Formula	Case	Theory	IAO-derived charge on the yttrium atom [e]	Mean partial charge per fluorine ligand in the intrinsic atomic orbital basis [e]	Total IAO partial charge of the H₂O ligand [e]	Maximum hydrogen IAO charge [e]
[YF5(H2O)]2− in water	octahedral coordination, spin singlet	ωB97M-V/SMD//B3LYP-D4 with no outer waters	1.41	-0.71	0.13	0.428